DFT results

r2SCAN+rVV10 predicts that ordered WS1.25Te0.75 in Pm, No. 6 (remark: doubtful: it includes the strain energy of another functional's geometry) has an E_form of -0.56 eV/atom.
GGA-PBEsol gives ordered Ga1.5Al0.5NP in P3m1, No. 156 an E_form of -0.39 eV/atom.
GGA-PBEsol gives Pt2Al9 in P21/c, No. 14 an E_form of -0.48 eV/atom.
DFT-LDA gives SnSSe in P3m1, No. 156 (40% unlike-species pairs, P3m1 ordering) (remark: doubtful: it includes the strain energy of another functional's geometry) an E_form of -0.39 eV/atom.